Simulation summary

CrN (I4/mmm) by PBEsol+DMFT → largest local d moment surviving at long times in the paramagnet 2.747 Bohr magnetons, largest instantaneous d-shell moment m<sub>inst</sub> 2.976 Bohr magnetons
Ni1 P2 Y1 (#119), As<sub>P</sub>, on 1 of 18 sublattice sites by PBEsol+DMFT → largest local d moment surviving at long times in the paramagnet 0.039 Bohr magnetons, largest instantaneous d-shell moment m<sub>inst</sub> 0.987 Bohr magnetons
Al3 Fe8 (#166) by PBEsol+DMFT → largest local d moment surviving at long times in the paramagnet 2.195 Bohr magnetons, largest instantaneous d-shell moment m<sub>inst</sub> 2.529 Bohr magnetons
O2 Te1 (#15), vanadium dopant on a Te site, on 1 of 8 sublattice sites by PBEsol+DMFT → largest local d moment surviving at long times in the paramagnet 1.011 Bohr magnetons, largest instantaneous d-shell moment m<sub>inst</sub> 1.563 Bohr magnetons
C1 Co2 Fe1 Sc1 (#123) by PBEsol+DMFT → largest local d moment surviving at long times in the paramagnet 0.542 Bohr magnetons, largest instantaneous d-shell moment m<sub>inst</sub> 1.785 Bohr magnetons
HfZrTi2N4 (R-3m), (11-20) surface, 4.7 Å film by PBEsol+DMFT → largest local d moment surviving at long times in the paramagnet 0.167 Bohr magnetons, largest instantaneous d-shell moment m<sub>inst</sub> 1.459 Bohr magnetons, quasi-particle mass in units of the bare band mass 1.129
LaNiSb2 (P4/nmm) by PBEsol+DMFT → largest local d moment surviving at long times in the paramagnet 0.078 Bohr magnetons, largest instantaneous d-shell moment m<sub>inst</sub> 0.956 Bohr magnetons
Te2 Ti1 (#186), free-standing 2D crystal, 1 ML by PBEsol+DMFT → largest local d moment surviving at long times in the paramagnet 0.115 Bohr magnetons, largest instantaneous d-shell moment m<sub>inst</sub> 1.532 Bohr magnetons, quasi-particle mass in units of the bare band mass 1.164
V6Ge2P (P31m), neutral V-on-Ge antisite, 27-atom cell by PBEsol+DMFT → largest local d moment surviving at long times in the paramagnet 0.239 Bohr magnetons, largest instantaneous d-shell moment m<sub>inst</sub> 1.895 Bohr magnetons
Al8 Ir2 Rh1, (001)-cut slab, about 11 Å thick, orientation given in the ordered crystal's axes, with platinum in place of the outermost aluminum by PBEsol+DMFT → largest local d moment surviving at long times in the paramagnet 0.031 Bohr magnetons, largest instantaneous d-shell moment m<sub>inst</sub> 1.136 Bohr magnetons, quasi-particle mass in units of the bare band mass 1.007
Fe2 Ga2 S5 (#164), free-standing 2D crystal, 1 ML by PBEsol+DMFT (remark: not the ground state) → largest local d moment surviving at long times in the paramagnet 3.767 Bohr magnetons, largest instantaneous d-shell moment m<sub>inst</sub> 3.804 Bohr magnetons
A15 V<sub>3</sub>Sb (#223), Sn<sub>Sb</sub>, on 1 of 8 sublattice sites by PBEsol+DMFT → largest local d moment surviving at long times in the paramagnet 0.199 Bohr magnetons, largest instantaneous d-shell moment m<sub>inst</sub> 1.914 Bohr magnetons